DFT results

rev-vdW-DF2 gives an ordered monolayer of the amine C6H7N (R-NH2 → RNH2*, R = phenyl) on unmodified aluminum (111) (grafting density 4.84 molecules/nm², 2 per simulation cell) (remark: not every molecule is bonded to the surface) a ⟨N_bonds⟩ (molecule–surface) of 0.5 per molecule and a molecule–substrate bond length d(N–Al) of 2.13 Å.
r2SCAN gives a •N≡Ga3 dangling bond with an added F, near the interface of Al2O3 on Al0.25Ga0.75N(0001) (N-face Al0.25Ga0.75N(000-1)/Al2O3, interface no. 2, 1.2 Å on the Al0.25Ga0.75N side) (remark: one site in one model; the site was built around H, so may be tight; a lower structure may be missing; the passivant doesn't stay bonded at the defect; the defect moves or rebonds away from this site; its depth differs with its charge; not checked against measurements) a passivation reaction energy Er (products minus reactants) using F2 molecules as the reference, with the Fermi level halfway between the Al0.25Ga0.75N band edges of -2.41 eV and a passivation ΔE (exothermic negative) for reaction with HF giving off 1/2 H2, Fermi level at gap center of Al0.25Ga0.75N of 0.41 eV.
HSE06 predicts that a vacancy–Ti defect pair (V_O–Ti_Hf) in ferroelectric orthorhombic HfO2 (charge -1, spin 1/2, on the O site with 4 Hf at a mean 2.18 Å, about C1 symmetry, nucleus: O with 1 Ti at 1.99 Å and 2 Hf at 2.06 to 2.10 Å, 1.99 Å from the atom with the most spin) (remark: the electron may be partly the host's own) has a ¹⁷O HFC principal value Aii (lowest in magnitude) of 2.81 MHz, an intermediate-magnitude principal value of the ¹⁷O hyperfine tensor of 5.29 MHz, an oxygen-17 hyperfine interaction tensor eigenvalue farthest from zero of 5.58 MHz and a core-polarisation term of the isotropic ¹⁷O HFCC of -1.69 MHz.
r2SCAN predicts that the P vacancy at the undissociated screw dislocation in InP (space group F-43m) (Burgers vector 1/2⟨110⟩, line along ⟨110⟩, core structure: glide set, reconstructed with a double period, one defect per 16.7 Å of line) (remark: this method missed its lab check in Si; may include the metastable core's own relaxation) has a segregation energy to the dislocation for charge state +1, sign chosen so that positive means attraction of 1.57 eV, a segregation energy to the dislocation for charge state 0, sign chosen so that positive means attraction of 1.70 eV and a segregation energy to the dislocation for charge state -1, sign chosen so that positive means attraction of 1.82 eV.
LAK on r²SCAN geometries predicts that an O atom (bonded to 3 In and 1 Zn at 1.94 to 2.38 Å) in amorphous oxide with a metal composition of In:Ga:Zn = 10:1:1 (pristine, quenched model 5) (remark: such values missed their lab check; a learned potential made the glass) has a ¹⁷O quadrupole coupling C_Q (eQV_zz/h) of -1.70 MHz.
PBE0-D3(BJ)/SMD//B3LYP-D4 gives the reaction of H2O with Hf(OH)3(NH2) in water to give NH3 and Hf(OH)4 (1 M in pure H2O, no dissociation, no explicit solvent waters) (remark: checked against only a few measurements) a reaction Gibbs energy ΔrG at 25 °C of -68.7 kJ/mol.
PBEsol on r²SCAN+rVV10 geometries predicts that a perovskite-type SrTiO3/SrZrO3 superlattice with (110) interfaces (1/3 stacking of cation planes, fully relaxed cell, P21 symmetry, pseudocubic setting a ≤ b) (remark: this method missed its lab check) has an ion-clamped dielectric constant in the a direction of 4.93, a high-frequency dielectric constant along b of 4.92 and a high-frequency relative permittivity parallel to the c axis of 4.75.
LAK gives monoclinic CoGe (remark: not checked against measurements) a ballistic-limit conductance per cross-sectional area, current crossing the (111) plane of 0.798 ×10¹⁵ S/m² and a ballistic conductance per area, mean over all planes of 0.619 ×10¹⁵ S/m².